Q: What does transition-state theory on r²SCAN+rVV10 give for HfCl4 adsorbed on a full inhibitor layer of 1,3-dimethylimidazol-2-ylidene (bound by IMe + H* → C5H9N2*; 0.8 per nm²) on amorphous HfO2 with 6.7 OH per nm² (1.19 nm² cell) (remark: not checked against measurements; one patch of a glass that a learned potential made; with estimated vibrations)?
A: The Arrhenius E$_{des}$ for intact molecular desorption at 250 °C is 3.26 eV, the log10 of the desorption prefactor of the molecularly adsorbed species in s⁻¹ at 250 °C is 18.2, the log10 of the rate constant for non-dissociative desorption in s⁻¹ at 150 °C is -20.7, the log10 of the rate constant for non-dissociative desorption in s⁻¹ at 250 °C is -13.3 and the log10 of the rate constant for non-dissociative desorption in s⁻¹ at 350 °C is -8.2.